First-principles data

compound, space group, system, method, remark, result, measured
Zr3GeSi, C2/m, "Sb substituting for Si, 1 in 6", r2SCAN, -, density of states within about 0.4 eV of the Fermi level 0.665 states/eV per atom, -
Ca2Pt4ZnSn3, "P-4m2, #115", -, HISS, -, density of states within about 0.4 eV of the Fermi level 0.404 states/eV per atom, -
Ta4AuC2As, P-6m2, "Si substituting for As, 1 in 4", rev-vdW-DF2, -, density of states within about 0.4 eV of the Fermi level 0.377 states/eV per atom, -
delta-Al3Ni2, "P-3m1, #164", "point defect Ru(Ni), 1-in-12 replacement", AM05, -, density of states within about 0.4 eV of the Fermi level 0.332 states/eV per atom, -
YCu7O12, "Im-3, #204", "point defect O(i)^{0}, 40-atom supercell", HSE06, -, density of states within about 0.4 eV of the Fermi level 0.223 states/eV per atom, -
CaMgLaAg, "P4mm, #99", "point defect V(Ca)^{0}, 32-atom supercell", HSE06, -, density of states within about 0.4 eV of the Fermi level 0.677 states/eV per atom, -
AgCu6, "I4/mmm, #139", "point defect Au(Ag), 1-in-5 replacement", LDA, -, density of states within about 0.4 eV of the Fermi level 0.283 states/eV per atom, -
trimanganese silicide (Mn3Si), "Fm-3m, #225", -, PBEsol, doubtful, density of states within about 0.4 eV of the Fermi level 0.962 states/eV per atom; spin polarisation near the Fermi level 64.68 %; largest spin moment on one atom 2.208 μB, "ordered moment 0.19 μB (DO3, for Mn, A,C site)"
Y5Sb3, P63/mcm, "neutral Y vacancy (8-fold site), 32-atom cell", HSE06, -, density of states within about 0.4 eV of the Fermi level 0.581 states/eV per atom, -
Y5Ag2In, "I4/mcm, #140", "point defect V(Y)^{0} (14-fold site), 32-atom supercell", LDA, -, density of states within about 0.4 eV of the Fermi level 1.289 states/eV per atom, -
VFeCoGa, "F-43m, #216", -, r2SCAN, doubtful, density of states within about 0.4 eV of the Fermi level 0.684 states/eV per atom; spin polarisation near the Fermi level 34.24 %; largest spin moment on one atom 1.151 μB, -
Al4Nb3C6, "R-3m, #166", "point defect V(C)^{0} (next to 3 Al and 3 Nb), 52-atom supercell", HSE06, -, density of states within about 0.4 eV of the Fermi level 0.202 states/eV per atom, -
La3HfBi5, "P63/mcm, #193", "point defect Zr(La), 1-in-12 replacement", optPBE-vdW, doubtful, density of states within about 0.4 eV of the Fermi level 0.377 states/eV per atom, -
MgTi5, P-6m2, "neutral Ti vacancy (site 3 of 3), 24-atom cell", r²SCAN+rVV10, -, density of states within about 0.4 eV of the Fermi level 1.129 states/eV per atom, -
YV2Pd9, "P4/mmm, #123", "point defect Au(Pd) (site 2 of 4), 1-in-18 replacement", optPBE-vdW, -, density of states within about 0.4 eV of the Fermi level 0.767 states/eV per atom; spin polarisation near the Fermi level 69.32 %; net spin moment of the cell 4.869 μB; largest spin moment on one atom 1.314 μB, -
Hf2InN, "R-3m, #166", "point defect As(N), 1-in-7 replacement", r2SCAN, -, density of states within about 0.4 eV of the Fermi level 0.375 states/eV per atom, -